DFT results

According to transition-state theory on RPBE-D3(0) on r2SCAN+rVV10 geometries, one Ne atom on free-standing graphene with a trivacancy (remark: not checked against measurements; assumes that the spin changes freely; rough, by a factor of ten or more; no tunnelling) has a log10 k (through-sheet barrier-crossing rate k in s⁻¹ per opening, from gas at 1 bar, 25 °C) of -48.2 and a log10 k (through-sheet barrier-crossing rate k in s⁻¹ per opening, from gas at 1 bar, 400 °C) of -18.0.

According to RPBE//r2SCAN+rVV10, the reaction Br* + H* → HBr (ligand's removal by adsorbed hydrogen; following HBr → Br* + H*) on clean (0001) surface of Co (surface supercell of 0.84 nm²) (remark: not checked against measurements) has a reaction energy with products at infinite separation of 1.57 eV, an energy change of reaction up to the adsorbed products of 1.73 eV and an energy needed to release the adsorbed product into the gas phase of -0.15 eV.

At the HSE06 level, Ca on Zr's site next to Cl on O's site in monoclinic ZrO2 [P21/c] (charge 0, spin 1/2, on the O site with 3 Zr at a mean 2.09 Å, about C1 symmetry, nucleus: Zr with 6 O at 2.06 to 2.19 Å and 1 Cl at 2.48 Å, 4.42 Å from the atom with the most spin) (remark: this charge is never the stable one; the isotropic part is numerically unsure by about 3 MHz; the isotropic part lacks core polarization) shows a ⁹¹Zr isotropic hyperfine coupling constant of -1.88 MHz.

According to RPBE//r2SCAN+rVV10, the etch step (*Ge)(*Si)SiH2 → the surface without it + SiH2(g) (SiH2 leaving; once the site has reacted with 1 H2) on Si0.5Ge0.5(100)(2×1) with two H per dimer (one on each atom) (at the Si that starts bonded to H at 1.49, H at 1.49, Si at 2.35 and Ge at 2.39 Å, whose 2.39 Å bond breaks, whose 2.35 Å bond breaks, 1.22 nm² cell) (remark: r2SCAN+rVV10 missed its lab check on desorption; one random arrangement of the alloy) has a reaction energy ΔE with the products at infinite separation of 3.68 eV.

According to r2SCAN ΔSCF on r2SCAN+rVV10 geometries, a C atom (bonded to H and 2 C, and to Ta of the surface; C-C 1.47 to 1.57 Å, C-surface Ta 2.28 Å) of intact adsorbed MgCp2 on uncovered, distorted (100) face of TaN in its cubic phase (adsorbed at an areal density of 0.65/nm²) (remark: not checked against measurements; the thin slab distorts; the surface is metastable, as it has a lower form; partly dissociated, with a bond stretched by over 18%; the slab is probably too thin, so it may be 0.4 eV off) has a core-level C 1s binding-energy shift (relative to C bonded to H, 2 C and Mg in gaseous MgCp2, after adding the adsorbate-free surface's work function) of -2.71 eV, an initial-state part of the C 1s shift (relative to C bonded to H, 2 C and Mg in gaseous MgCp2, after adding the adsorbate-free surface's work function) of -0.24 eV and a final-state (screening) part of the C 1s shift (relative to C bonded to H, 2 C and Mg in gaseous MgCp2, after adding the adsorbate-free surface's work function) of -2.47 eV.

According to HSE06 on r2SCAN geometries, an O atom (bonded to 2 Ga and 1 Zn at 1.84 to 2.00 Å) in amorphous phase of In-Ga-Zn-O with 1:1:4 cation stoichiometry (non-defective cell, melt-quench realization 5) (remark: such values missed their lab check; a learned potential made the glass) has a nuclear quadrupole coupling constant C_Q of ¹⁷O of 4.64 MHz.

According to r2SCAN+rVV10, polar orthorhombic (Pca21) HfO2 with Sc on 6.25% of the cation sites and P on 6.25% of the cation sites (stress-free, one quasi-random Hf28Sc2P2O64 cell, lowest unconstrained path found for polarization reversal in 32 formula units) (remark: not checked against measurements; the path passes a structure below both polar states; its saddle is one of uniform reversal) has a polarization reversal barrier of 25.5 meV per formula unit.

According to r²SCAN, B on Nb's site in B-Nb2O5 [C2/c] (remark: the spin is unsure) has an unpaired-electron count n_unp at a net charge of +3 of 1, an unpaired-electron count n_unp at a net charge of +2 of 2, an unpaired-electron count n_unp at a net charge of -2 of 0.0, an on-site magnetic moment of B in the +3 charge state, integrated over the PAW sphere of 0.00 Bohr magnetons and an on-site magnetic moment of B in the +2 charge state, integrated over the PAW sphere of 0.00 Bohr magnetons.